First-principles data

At the transition-state theory on HSE06-D3(BJ)//r2SCAN+rVV10 level, butanal adsorbed on amorphous SiO2 surface bearing 4.1 OH groups per nm² (10 Pa gas pressure, 1.45 nm² cell) (remark: not checked against measurements; one patch of a glass that a learned potential made; the slab has a lower form) shows a log10 of the equilibrium fractional coverage by the intact molecule, ignoring reactions (250 °C) of -2.7.

According to LDA on r2SCAN+rVV10 geometries, an m-HfO2 (-111) slab in vacuum (P21/c, 6 cation layers) (bare, doped with 1 Si for Hf per 44 Å² cell, dopants in the second cation layer) (remark: not checked against measurements) has a solution energy (taking up α-cristobalite and giving off monoclinic HfO2) of 1.676 eV per Si and a change on doping in the vacuum-level step (face near the dopants minus far face) of -0.10 eV.